DFT results

At the r²SCAN level, a Ga atom (bonded to 4 O; to 5 O without the defect; 3.48 Å from the defect) at an O vacancy (charge +2; the missing O was bonded to 1 In, 1 Ga and 1 Zn; nearest metals Ga at 2.1 Å, Zn at 2.1 Å, In at 2.5 Å, Ga at 3.0 Å and Zn at 3.4 Å) in amorphous InGaZnO4 (a-InGaZnO4) (remark: such values missed their lab check; a learned potential made the glass) shows a nuclear quadrupole coupling constant C_Q of ⁷¹Ga of 28.1 MHz and a ηQ of 0.61.